Simulation summary

| formula | system | theory | remark | vertical optical emission energy, conduction band to defect, charge -2 before capture [eV] | optical ionization energy (vertical) for electron detrapping from charge -3 [eV] | photon energy of vertical emission on hole capture at charge -3, if radiative [eV] | vertical absorption energy for exciting a valence band electron to the defect at charge -2 [eV] |
|---|---|---|---|---|---|---|---|
| GaN (gallium nitride) | Ca-vacancy pair (CaGa–VGa), spin-polarized, total moment 2 μB at charge state -2 and 1 μB at charge state -3 | r²SCAN | one charge is never the lowest (negative U); the pair isn't bound at some charges; such energies were too low in their lab check | 0.35 | 1.12 | 1.25 | 2.01 |